DFT results

Task: estimate the hybrid DFT (HSE06) result for L12 Pt3Ag in Pm-3m (+2% uniaxial strain along [110]).
Answer: calculated bandgap 0.00 eV

Q: What does DFT (PBEsol) give for VTiCN in R3m (under 5 GPa)?
A: The calculated bandgap is 0.00 eV.

Q: What does hybrid DFT (HSE06) give for MgRuPdIn in F-43m ((111) plane strained biaxially by -1.6%)?
A: The calculated bandgap is 0.00 eV.

Task: estimate the hybrid DFT (HSE06) result for Pb3Zn2Te5 in C2/m.
Answer: calculated bandgap 0.00 eV

Q: What does hybrid DFT (HSE06) give for GaAl2BN4 in I-42m (under 3 GPa)?
A: The calculated bandgap is 4.38 eV.

Q: What does WC give for B2CS in I-42d?
A: The calculated bandgap is 1.29 eV.

Q: What does hybrid DFT (HSE06) give for InGa4N2As3 in R3m (at 1.5 GPa)?
A: The calculated bandgap is 0.00 eV.

Q: What does DD-r2SCANH give for CsTlCu2Br3Cl in P1?
A: The calculated bandgap is 5.24 eV.